- BaO3Sb (R-3): r2SCAN+rVV10 frequency of the softest optical mode at the Brillouin-zone center 17 cm-1, max. Gamma-point phonon frequency (incl. LO/TO splitting) 613 cm-1, mean infrared-active phonon frequency 139 cm-1
- thallium magnesium chloride (TlMgCl3) (Pm-3m): r2SCAN+rVV10 frequency of the softest optical mode at the Brillouin-zone center 37 cm-1, max. Gamma-point phonon frequency (incl. LO/TO splitting) 349 cm-1, inverse effective dielectric constant (1/ε∞ − 1/ε_0) 0.243
- HgK4P2 (R-3m): r2SCAN+rVV10 frequency of the softest optical mode at the Brillouin-zone center 52 cm-1, max. Gamma-point phonon frequency (incl. LO/TO splitting) 365 cm-1
- AuKTe (Cmcm): r2SCAN+rVV10 frequency of the softest optical mode at the Brillouin-zone center -19 cm-1, max. Gamma-point phonon frequency (incl. LO/TO splitting) 199 cm-1
- As4Sr2Y5 (P-3m1): PBEsol frequency of the softest optical mode at the Brillouin-zone center 17 cm-1, highest Γ-point phonon frequency without LO–TO splitting 213 cm-1, in-phase vibration frequency of Sr and its periodic replicas 47 cm-1
- Ba2CdAs2 (Cmc21): r2SCAN+rVV10 frequency of the softest optical mode at the Brillouin-zone center 58 cm-1, max. Gamma-point phonon frequency (incl. LO/TO splitting) 191 cm-1
- Sr2CaICl5 (Pca21): r2SCAN+rVV10 frequency of the softest optical mode at the Brillouin-zone center 23 cm-1, max. Gamma-point phonon frequency (incl. LO/TO splitting) 270 cm-1, mean infrared-active phonon frequency 57 cm-1
- ArCl3Hf (P63/mmc): r2SCAN+rVV10 frequency of the softest optical mode at the Brillouin-zone center 36 cm-1, highest Γ-point phonon frequency without LO–TO splitting 315 cm-1
- Na3As-type sodium antimonide: r2SCAN+rVV10 frequency of the softest optical mode at the Brillouin-zone center 47 cm-1, max. Gamma-point phonon frequency (incl. LO/TO splitting) 209 cm-1
- BiSSbSe2 (P3m1): r2SCAN+D4 frequency of the softest optical mode at the Brillouin-zone center 43 cm-1, max. Gamma-point phonon frequency (incl. LO/TO splitting) 253 cm-1, mean infrared-active phonon frequency 57 cm-1
- sulvanite-type copper tantalum sulfide (P-43m): r2SCAN+rVV10 frequency of the softest optical mode at the Brillouin-zone center 85 cm-1, max. Gamma-point phonon frequency (incl. LO/TO splitting) 421 cm-1
- Ba2CdCl6 (P-62m): r2SCAN+rVV10 frequency of the softest optical mode at the Brillouin-zone center 60 cm-1, max. Gamma-point phonon frequency (incl. LO/TO splitting) 261 cm-1, mean infrared-active phonon frequency 85 cm-1
- thallium(I) oxide (Tl2O) (R-3m): r2SCAN+rVV10 frequency of the softest optical mode at the Brillouin-zone center 17 cm-1, max. Gamma-point phonon frequency (incl. LO/TO splitting) 412 cm-1, mean infrared-active phonon frequency 156 cm-1
- wurtzite CdSe (P63mc): r2SCAN+rVV10 frequency of the softest optical mode at the Brillouin-zone center 31 cm-1, phonon ω_max 207 cm-1
- Na2PdS2 (Immm): r2SCAN+rVV10 frequency of the softest optical mode at the Brillouin-zone center 106 cm-1, max. Gamma-point phonon frequency (incl. LO/TO splitting) 350 cm-1
- Li2NaSb (Fm-3m): r2SCAN+rVV10 frequency of the softest optical mode at the Brillouin-zone center 142 cm-1, max. Gamma-point phonon frequency (incl. LO/TO splitting) 315 cm-1